Calculated properties

Pca2₁ HfO2 with 6.25% Sc on cation sites, compensated by vacancies on 1.56% of O sites, (001) film, in-plane biaxial strain -1%, a single quasi-random Hf30Sc2O63 configuration, best (lowest) unconstrained path found for reversing P in 32 f.u. by HSE06 on r2SCAN+rVV10 geometries (remark: not checked against measurements; the path passes a structure below both polar states) => switching barrier Eb 33.0 meV per formula unit